First-principles data

rVV10 gives a neutral Te vacancy (V_Te) (next to 6 Sb) in rhombohedral GeSb2SeTe3 (No. 160) (under -1.5% of biaxial strain in the (0001) plane (on the ordered crystal's own axes), 28-atom cell) a mean outward shift of the defect site's first shell of neighbours of -0.149 Å and a largest shift of a host atom of 0.672 Å. r2SCAN gives a neutral S-on-Se antisite defect (S_Se) (site 3 of 4) in monoclinic Ge4SSe7 (No. 5) (36-atom cell) a mean outward shift of the defect site's first shell of neighbours of -0.044 Å and a largest shift of a host atom of 0.078 Å. PBE gives a neutral Zn-on-Mn antisite defect (Zn_Mn) in monoclinic MnZnS2 (No. 8) (32-atom cell) a mean outward shift of the defect site's first shell of neighbours of -0.022 Å and a largest shift of a host atom of 0.040 Å. PBE gives a neutral Fe-on-Nb antisite defect (Fe_Nb) in orthorhombic ferric niobate (FeNbO4) (No. 65) (36-atom cell) a mean outward shift of the defect site's first shell of neighbours of 0.055 Å and a largest shift of a host atom of 0.150 Å. PBE predicts that a neutral Nb-on-Ta antisite defect (Nb_Ta) in monoclinic TiTaNbC3 (No. 10) (24-atom cell) has a mean outward shift of the defect site's first shell of neighbours of 0.007 Å and a largest shift of a host atom of 0.008 Å. LDA predicts that a neutral Hg vacancy (V_Hg) in rhombohedral CeHgO3 (No. 155) (30-atom cell) has a mean outward shift of the defect site's first shell of neighbours of 0.207 Å and a largest shift of a host atom of 0.264 Å. PBE predicts that a neutral Si vacancy (V_Si) in orthorhombic SiSn (No. 44) (32-atom cell) has a mean outward shift of the defect site's first shell of neighbours of -0.280 Å and a largest shift of a host atom of 0.360 Å. r2SCAN predicts that a neutral Ga-on-Al antisite defect (Ga_Al) (site 2 of 5) in monoclinic GaAl5As6 (No. 8) (36-atom cell) has a mean outward shift of the defect site's first shell of neighbours of 0.003 Å and a largest shift of a host atom of 0.005 Å. PBEsol gives a neutral Ge vacancy (V_Ge) in rhombohedral germanium triphosphide (GeP3) (No. 166) (32-atom cell) a mean outward shift of the defect site's first shell of neighbours of 0.065 Å and a largest shift of a host atom of 0.096 Å. PBE predicts that a neutral Ge-on-C antisite in Si2CGe (P3m1) (36-atom cell) has a mean outward shift of the defect site's first shell of neighbours of 0.337 Å and a largest shift of a host atom of 0.348 Å. PBEsol predicts that a neutral N vacancy (V_N) in hexagonal trinickel nitride (24-atom cell) has a mean outward shift of the defect site's first shell of neighbours of -0.047 Å and a largest shift of a host atom of 0.057 Å. PBE+D3(BJ) predicts that a neutral Te vacancy (V_Te) (site 3 of 6) in trigonal Bi2SbTe3 (No. 156) (36-atom cell) has a mean outward shift of the defect site's first shell of neighbours of -0.184 Å and a largest shift of a host atom of 0.299 Å. PBEsol gives a neutral Ta vacancy (Vac_Ta) (6-fold site) in tetragonal Ta3VO10 (No. 81) (28-atom cell) a mean outward shift of the defect site's first shell of neighbours of 0.380 Å and a largest shift of a host atom of 1.018 Å. PBE predicts that a neutral Zr-on-Hf antisite (site 2 of 2) in Hf4ZrC5 (R-3m) (30-atom cell) has a mean outward shift of the defect site's first shell of neighbours of 0.014 Å and a largest shift of a host atom of 0.014 Å. PBE predicts that a neutral W vacancy (V_W) in orthorhombic W2MoSi6 (No. 69) (27-atom cell) has a mean outward shift of the defect site's first shell of neighbours of -0.027 Å and a largest shift of a host atom of 0.043 Å. PBE gives a neutral In vacancy (site 1 of 2) in In2Al5P7 (Cm) (42-atom cell) a mean outward shift of the defect site's first shell of neighbours of -0.286 Å and a largest shift of a host atom of 0.424 Å.